Computed values

We ran DFT-r2SCAN on diffusion of the pair of substitutional Ge and a vacancy on Al sites along the Σ5 (310)[001] symmetric tilt grain boundary in CsCl-type IrAl (remark: not checked against measurements) and found that its E_seg relative to the same defect in bulk IrAl (negative = bound) is -0.56 eV.
We ran DFT-PBEsol on diffusion of the Ir vacancy along the coincidence interface of IrAl(110) with O-terminated α-quartz SiO2(0001) (matched at 10:6 surface cells, rotated by 0°, SiO2 strained by 1.4% and -0.6%) (remark: the same calculation in r2SCAN missed its lab check; an idealized interface) and found that its E_seg relative to the same defect in bulk IrAl (negative = bound) is -0.17 eV.